Compound, Case, Theory, Remark, Result
a C vacancy with added H near the interface of SiO2 on the polar faces of 4H-SiC, "3.8 Å into the 4H-SiC from interface 1, the Si face, (0001), of 4H-SiC against SiO2", HSE06 hybrid DFT, one site in one model; the passivant doesn't stay bonded at the defect; not checked against measurements, binding energy (positive if bound) relative to a free H atom (charge -1 before and after) 2.71 eV; binding energy (positive if bound) relative to a free H atom (Fermi level at the CBM of 4H-SiC) 2.21 eV
"near-interfacial V_O defect with one H atom added, a-HfO2 on a-Al2O3", at a depth of 0.9 Å in amorphous Al2O3 from interface 1, HISS, one site in one model; not checked against measurements, binding energy (positive if bound) relative to a free H atom (charge +1 before and after) 3.99 eV; binding energy (positive if bound) relative to a free H atom (charge 0 before and after) 2.40 eV
F on N's site with added H near the interface of Si3N4 on the polar faces of GaN, "1.2 Å into the GaN from interface 1, the Ga face, (0001), of GaN against Si3N4", r2SCAN meta-GGA, one site in one model; not checked against measurements, binding energy (positive if bound) relative to a free H atom (charge +1 before and after) 2.78 eV; binding energy (positive if bound) relative to a free H atom (Fermi level at the CBM of GaN) 2.16 eV
O vacancy plus H close to the interface between Al2O3 and the (0001) face of GaN, "Al2O3/GaN interface #1 (Ga-polar, (0001)), 2.7 Å on the amorphous Al2O3 side", r2SCAN meta-GGA, one site in one model; a nearby site is lower; a lower state of another sort isn't counted; not checked against measurements, binding energy (positive if bound) relative to a free H atom (charge 0 before and after) 1.92 eV
defect complex of Ti_Al and H near the interface of amorphous Al2O3 on amorphous InGaZnO4, at a depth of 1.3 Å in amorphous Al2O3 from interface 1, HISS, one site in one model; the passivant doesn't stay bonded at the defect; its depth differs with its charge; not checked against measurements, binding energy (positive if bound) relative to a free H atom (charge +1 before and after) 3.15 eV; binding energy (positive if bound) relative to a free H atom (Fermi level at the VBM of amorphous InGaZnO4) 5.90 eV; binding energy (positive if bound) relative to a free H atom (Fermi level at mid-gap of amorphous InGaZnO4) 4.13 eV; binding energy (positive if bound) relative to a free H atom (Fermi level at the CBM of amorphous InGaZnO4) 2.71 eV
an N vacancy with added H near the interface of SiO2 on the polar faces of GaN, "5.9 Å into the GaN from interface 2, the N face, (000-1), of GaN against SiO2", r2SCAN meta-GGA, one site in one model; the passivant doesn't stay bonded at the defect; not checked against measurements, binding energy (positive if bound) relative to a free H atom (charge +2 before and after) 3.37 eV; binding energy (positive if bound) relative to a free H atom (Fermi level at the VBM of GaN) 3.26 eV; binding energy (positive if bound) relative to a free H atom (Fermi level at mid-gap of GaN) 2.08 eV